{"formula": "IrPt2PdSi4", "sg": "Pm", "xc": "revPBE", "calculated E_g [eV]": 0.00}
{"formula": "V₅B₂Si T2 phase", "case": "uniaxial strain ε = +1.2% along [100]", "xc": "WC", "density of states within about 0.4 eV of the Fermi energy [states/eV per atom]": 0.484}
{"formula": "cubic Ca₃BiCl₃", "sg": "Pm3̄m", "xc": "WC", "electron effective mass [mₑ]": 0.42}
{"formula": "HfW₂S₃Se₃", "case": "nanosheet", "xc": "DFT-PBEsol", "remark": "without LO-TO splitting", "highest-frequency Γ mode without LO–TO splitting [cm-1]": 405}
{"formula": "orthorhombic TiBrCl", "sg": "Imma", "xc": "LAK", "magnetic moment per atom [Bohr magnetons per atom]": 0.67}
{"formula": "orthorhombic Ag₅CuSn₂", "sg": "Pmm2", "case": "uniaxial strain ε = +1% along [010]", "xc": "PW91", "density of states within about 0.2 eV of the Fermi energy [states/eV per atom]": 0.283}
{"formula": "orthorhombic InB₂N₃", "sg": "Amm2", "xc": "rev-vdW-DF2", "calculated E_g [eV]": 0.22}
{"formula": "cubic perovskite SrNbO₃", "sg": "Pm3̄m", "case": "uniaxial strain ε = +2.4% along [111]", "xc": "DFT-PBEsol", "calculated E_g [eV]": 0.00}
{"formula": "orthorhombic HgBe₃S₂Se₂", "sg": "Pmm2", "case": "(010) in-plane biaxial strain of -2%", "xc": "PBEsol+D3(BJ)", "calculated E_g [eV]": 1.34}
{"formula": "rhombohedral ordered Mg₀.₂₅Cd₀.₇₅S₀.₂₅Se₀.₇₅", "sg": "R3m", "xc": "DFT-PBEsol", "calculated E_g^dir [eV]": 0.832}
{"formula": "hcp Au", "sg": "P63/mmc", "xc": "PBEsol+D3(BJ)", "remark": "without LO-TO splitting", "highest-frequency Γ mode without LO–TO splitting [cm-1]": 161}
{"formula": "cubic NaBaTiBiO₆", "sg": "F4̄3m", "xc": "DFT-PBE", "incompressibility [GPa]": 134}
{"formula": "orthorhombic PbSnSTe", "sg": "Pmm2", "xc": "SevenNet-l3i5 (machine-learned potential)", "E_form [eV per atom]": -0.37}
{"formula": "monoclinic NbMoAs₄", "sg": "Cm", "case": "uniaxial strain ε = +1.2% along [010]", "xc": "RPBE+SOC", "density of states within about 0.2 eV of the Fermi energy [states/eV per atom]": 0.498}
{"formula": "trigonal AuCu₅Cl₆", "sg": "P3m1", "xc": "SevenNet-0 (machine-learned potential)", "E_form [eV per atom]": -0.37}
{"formula": "GaAlAs2", "sg": "R3m", "case": "-2.4% biaxial strain in the (0001) plane", "xc": "MACE-MPA-0 (machine-learned potential)", "E(ε) − E(0) [meV atom⁻¹]": 13.93, "direction-averaged in-plane stress σ_ip (positive for tension) [GPa]": -4.069}